First-principles data

| formula | space group | system | method | result |
|---|---|---|---|---|
| rock-salt ScS | - | - | DFT-PBEsol | logarithmic mean energy of the phonons that couple 18.3 meV; London penetration depth without defects 38 nm; coherence length without defects 107 nm; spread of the superconducting gap over the Fermi surface 57 %; product of λ and the phonons' mean square energy 326 meV² |
| monoclinic TcSc2Si2 | C2/m, monoclinic | spin-orbit: if heavy | DFT (r2SCAN) | logarithmic mean energy of the phonons that couple 11.8 meV; London penetration depth without defects in r2SCAN, with any correction for spin-orbit coupling 110 nm; coherence length without defects in r2SCAN, with any correction for spin-orbit coupling 70 nm; spread of the superconducting gap over the Fermi surface in r2SCAN, with any correction for spin-orbit coupling 80 %; product of λ and the phonons' mean square energy in r2SCAN, with any correction for spin-orbit coupling 245 meV² |
| cubic Laves phase LaAl2 | Fd-3m | - | DFT-PBEsol | logarithmic mean energy of the phonons that couple 14.9 meV; London penetration depth without defects 67 nm; coherence length without defects 128 nm; spread of the superconducting gap over the Fermi surface 25 %; product of λ and the phonons' mean square energy 222 meV² |
| orthorhombic ZnIr3Y3 | Cmcm, orthorhombic | - | DFT-PBEsol | logarithmic mean energy of the phonons that couple 11.3 meV; London penetration depth without defects 84 nm; coherence length without defects 729 nm; product of λ and the phonons' mean square energy 77 meV² |
| rock-salt NbC | Fm-3m, cubic | - | DFT-PBEsol | logarithmic mean energy of the phonons that couple 28.8 meV; London penetration depth without defects 35 nm; coherence length without defects 54 nm; spread of the superconducting gap over the Fermi surface 28 %; product of λ and the phonons' mean square energy 1312 meV² |
| TiVN | P4/nmm | - | DFT-PBEsol | logarithmic mean energy of the phonons that couple 34.4 meV; product of λ and the phonons' mean square energy 501 meV² |
| cubic MgSc3N | Pm-3m, cubic | - | DFT-PBEsol | logarithmic mean energy of the phonons that couple 20.4 meV; London penetration depth without defects 143 nm; coherence length without defects 83 nm; spread of the superconducting gap over the Fermi surface 28 %; product of λ and the phonons' mean square energy 312 meV² |
| tetragonal Zn4Zr5Hf | P4mm, tetragonal | - | DFT (r2SCAN) | logarithmic mean energy of the phonons that couple 12.7 meV; London penetration depth without defects in r2SCAN 73 nm; coherence length without defects in r2SCAN 2981 nm; product of λ and the phonons' mean square energy in r2SCAN 93 meV² |